## 2H-WSe2 (P63/mmc), N on Se's site next to O on Se's site, 2H polytype, at the measured lattice, charge -1, C3v symmetry, local vibrational mode: the 2nd highest of 5, 2-fold degenerate
r2SCAN results
harmonic frequency: 555 1/cm
harmonic frequency from the reduced set of displacements used to compare functionals: 557 1/cm
ν̃_harm (¹⁴N → ¹⁵N at the defect's N): 537 1/cm

## Ru(0001) (clean), band of the bend of CH bonded to two C and Ru (the 5th highest in wavenumber of 6 such; 7 modes per cell) at the reacting site after the step RuCp2 → C10H9Ru* + H* (RuCp2 dissociates at a C-H bond of a ring), A_cell = 1.0 nm²
rev-vdW-DF2 results
remark: such values missed their lab check in r2SCAN+rVV10; the product may have lower forms
harmonic vibrational frequency (intensity-weighted average): 801 1/cm

## H-terminated diamond(111) (one H per surface C atom), band of the skeletal bend at N bonded to two C and Hf (mixed with the skeletal bend at Hf bonded to C and three N; symmetric Hf-N stretch of N bonded to two C and Hf; one mode per cell) at the reacting site after the step C-H* + Hf(NMe2)4 → C-Hf(NMe2)3* + HNMe2, A_cell = 0.9 nm²
PBEsol results
remark: the product may have lower forms
harmonic vibrational frequency: 312 1/cm

## zinc-blende gallium phosphide (F-43m, no. 216), native phosphorus interstitial, charge 0, Cs symmetry, local vibrational mode: the highest of 3 found about its light atoms, mainly a stretch of P-P
HSE06 at r2SCAN's lattice results
harmonic vibrational frequency (64-site supercell, single k-point): 558 1/cm

## low-cristobalite SiO2(101) (single-silanol coverage: 4.9 nm⁻²), band of the Hf-Cl stretch of Cl bonded to Hf (2 modes per cell) at the reacting site after the step O-HfCl3* + H2Se → O-HfCl2(SeH)* + HCl (earlier: HfCl4 binds at O-H and loses Cl as HCl), A_cell = 1.6 nm²
rev-vdW-DF2 results
remark: such values missed their lab check in r2SCAN+rVV10; the product may have lower forms; less sure, as it couples to atoms that were held
harmonic vibrational frequency (intensity-weighted average): 350 1/cm

## hydroxylated α-Al2O3(1-102) (4.1 terminal OH/nm², 4.1 bridging OH/nm²), band of the rock of CH3 bonded to Si (the highest in wavenumber of 3 such; 3 modes per cell) at the reacting site after the step O-H* + SiMe3(NMe2) → O-SiMe3* + HNMe2, A_cell = 1.2 nm²
PBEsol results
remark: such values missed their lab check in r2SCAN+rVV10; the product may have lower forms
harmonic vibrational frequency (intensity-weighted average): 827 1/cm

## 2H-MoS2 (P63/mmc), F on S's site next to O on S's site, 2H polytype, at the measured lattice, charge 0, Cs symmetry, local vibrational mode: the highest of 4
HSE06 results
harmonic frequency: 546 1/cm

## Ge(110) covered with hydrogen except at the reacting site, band of the Ge-H stretch of GeH bonded to three Ge (2 modes per cell) at the reacting site after the step B2H6(g) → BH3* + BH3(g) (at two bonded surface atoms (bare Ge and bare Ge)), A_cell = 1.4 nm²
rev-vdW-DF2 results
remark: the product may have lower forms
harmonic vibrational frequency (intensity-weighted average): 1952 1/cm